Simulation summary

| crystal | space group | theory | result |
|---|---|---|---|
| TmAu3Al7 | R-3c | r2SCAN | average Tm Bader charge 1.66 e; average Au Bader charge -3.77 e; average Al Bader charge 1.38 e |
| C6H18I4N2Pb | P2_1/c | r2SCAN+rVV10 | average N Bader charge -1.12 e; average H Bader charge 0.17 e; average Pb Bader charge 1.02 e; average C Bader charge 0.10 e; average I Bader charge -0.62 e |
| C13H12S2 | P2_12_12 | r2SCAN+rVV10 | average C Bader charge -0.07 e; average H Bader charge 0.06 e; average S Bader charge 0.10 e |
| Ta5VC6 | C2/m | r2SCAN | average Ta Bader charge 2.04 e; average V Bader charge 1.52 e; average C Bader charge -1.95 e |
| Sr2Ir3PtSb4 | P-4m2 | r2SCAN | average Sr Bader charge 1.43 e; average Ir Bader charge -1.14 e; average Pt Bader charge -0.89 e; average Sb Bader charge 0.36 e |
| La3O4Te | P4/mmm | r2SCAN | average La Bader charge 2.05 e; average O Bader charge -1.34 e; average Te Bader charge -0.80 e |
| Sr3Mg2Zn7 | R-3m | r2SCAN | average Sr Bader charge 1.26 e; average Mg Bader charge 1.34 e; average Zn Bader charge -0.92 e |
| SrPdP | Pmc2_1 | r2SCAN | average Sr Bader charge 1.42 e; average Pd Bader charge -0.52 e; average P Bader charge -0.90 e |